{"compound": "Bi4La2O9", "space_group": "C2, no. 5", "method": "hybrid DFT (HSE06)", "HSE06 maximum zone-center phonon frequency without the non-analytical term correction [1/cm]": 612, "IR intensity of the strongest mode (HSE06) [km/mol per formula unit]": 3611, "total IR intensity per unit volume (HSE06) [km/mol per Å³]": 58.50, "strongest IR line intensity normalized to the sum of all IR intensities, calculated with HSE06 [%]": 24, "HSE06 frequency of the most intense IR mode [1/cm]": 274}
{"compound": "InSc3O", "space_group": "Pm-3m, no. 221", "method": "DFT (r2SCAN)", "width of the spectral range with hyperbolic behavior [eV]": 0.00, "chroma C*": 8, "L*": 78, "a*": -8, "b* value": -1, "smallest principal plasma frequency ħω_p [eV]": 3.44}